Computed values

[PBE] CuPt-ordered InGaSb2: lattice constant a = 4.545 Å, lattice constant c = 22.31 Å